Computed values

With a mean-field microkinetic model on rev-vdW-DF2 (worse than guessing on published processes), we obtain for the CpRh(C2H4)2/purge/O₃/purge/H₂/purge recipe for thermal ALD of Rh on Rh(100) (doses: 10 Pa for 2 s then 100 Pa for 10 s then 100 Pa for 10 s, with 5 s purges) (remark: this model missed its lab check; the precursor already loosens a ligand as it lands; the model has no sink for the precursor's carbon, so any that stays limits growth; saturation is unsure, as dense layers rebuild the surface; the precursor may go on decomposing, so the real window may end far lower; the film may be impure) a lower bound of the atomic layer deposition temperature window, scanned over 50–400 °C of 125 °C. Calculations on three-step thermal Pt ALD (Pt(acac)2 → O₂ → NH₃) on Pt(111) (doses: 10 Pa for 2 s then 100 Pa for 10 s then 100 Pa for 10 s, with 5 s purges, acac: acetylacetonate) with a mean-field microkinetic model on optB88-vdW//rev-vdW-DF2 (worse than guessing on published processes) (remark: this model missed its lab check; the model has no sink for the precursor's carbon, so any that stays limits growth) yield a lower bound of the atomic layer deposition temperature window, scanned over 50–400 °C of 225 °C.